Computed values

Within r2SCAN+rVV10, C8H12Li2N2O13 (P2_1/m, no. 11) is found to have a formation energy per atom of -1.0 eV/atom.
Sr8As5I (I-4, no. 82) was studied in r2SCAN+rVV10, where its formation energy per atom equals -1.5 eV/atom.
Sr2IrTaO6 (C2/m) was studied in r²SCAN, where its formation energy per atom equals -2.7 eV/atom.
Ra3IrO6 (C2/m, no. 12) was studied in r²SCAN, where its formation energy per atom equals -2.1 eV/atom.
(N2H6)(BF4)2 (P-1, no. 2) was studied in r2SCAN+rVV10, where its formation energy per atom equals -1.9 eV/atom.
Within r2SCAN+rVV10, PdSn2Cl6 (P21/c) is found to have a formation energy per atom of -1.0 eV/atom.
Pt15Zn4Sb (P4/mmm, no. 123) was studied in r²SCAN, where its formation energy per atom equals -0.3 eV/atom.
Within r²SCAN, Y2PdZn3Ga4 (P-4m2, no. 115) is found to have a formation energy per atom of -0.6 eV/atom.
C5H5Cl2Ru (C2/c, no. 15) was studied in r2SCAN+rVV10, where its formation energy per atom equals -0.1 eV/atom.
HfZr2Ni4Si4 (Immm, no. 71) was studied in r²SCAN, where its formation energy per atom equals -0.9 eV/atom.
Within r²SCAN, Li4ScIn3Si8O24 (P2, no. 3) is found to have a formation energy per atom of -2.8 eV/atom.
Within r2SCAN+rVV10, CsHfSe2F (P2_1/m, no. 11) is found to have a formation energy per atom of -2.3 eV/atom.
Ca3Al2Sn4 (C2/m, no. 12) was studied in r²SCAN, where its formation energy per atom equals -0.5 eV/atom.
Within r²SCAN, ZrNi12Al3 (P4/mmm, no. 123) is found to have a formation energy per atom of -0.4 eV/atom.
Within r²SCAN, Ni2InGa (P6_3/mmc, no. 194) is found to have a formation energy per atom of -0.3 eV/atom.
Within r²SCAN, V3CP (Pnma, no. 62) is found to have a formation energy per atom of -0.8 eV/atom.
Within r2SCAN+U, NaMgFeF6 (P321, no. 150) is found to have a formation energy per atom of -3.1 eV/atom.
HgS2O6F2 (P-3, no. 147) was studied in r2SCAN+rVV10, where its formation energy per atom equals -1.4 eV/atom.
Within r²SCAN, CsBe2PH2 (Cmcm, no. 63) is found to have a formation energy per atom of -0.4 eV/atom.
La2MgNi4As3 (P-4m2, no. 115) was studied in r²SCAN, where its formation energy per atom equals -0.8 eV/atom.
Within r2SCAN+rVV10, CuAl5Te8 (C2, no. 5) is found to have a formation energy per atom of -0.5 eV/atom.
Li6Pt2Cu (R-3m, no. 166) was studied in r²SCAN, where its formation energy per atom equals -0.4 eV/atom.
Within r²SCAN, NbV3Cr4 (P4/mmm, no. 123) is found to have a formation energy per atom of 0.1 eV/atom.
Cs2K4Be2O5 (C2/m) was studied in r²SCAN, where its formation energy per atom equals -1.8 eV/atom.